Calculated properties

beta-silicon carbide
functional: PBE
remark: doubtful: it includes the strain energy of another functional's geometry
energy relative to the R3m phase: -643.4 meV per atom